Compound  Symmetry  Theory  Formation energy [eV/atom]
rhombohedral FeCrO2  R-3m, rhombohedral  r²SCAN+U  -1.68